crystal & space group & method & lowest optical phonon frequency at Γ (imaginary shown as negative) [cm-1] \\
\hline
Ni3Zn3Ga & R-3m & HSE06 & 86.28 \\